r²SCAN+rVV10 predicts that triclinic NaAs3O4Cl2 in P1 has an E_form of -1.37 eV/atom.